DFT results

Cs2 Ni1 Rh1 S4 [P2/m], m/n superlattice, m = 1, n = 1 by DFT (r2SCAN) -> formation energy -0.76 eV/atom
ScInN2 [P-421m], 2 + 2 superlattice by GAM (remark: doubtful) -> hole mass (harmonic mean over directions) 1.752 m_e
Co2 Mg1 Si1 Sn1 Zn3 [P3m1], m/n superlattice, m = 2, n = 2 by vdW-DF2 (remark: doubtful: it includes the strain energy of another functional's geometry) -> formation energy 0.05 eV/atom
WGe2 (tungsten digermanide) [I4/mmm] by DFT (LDA) -> volume 14.6 Å³/atom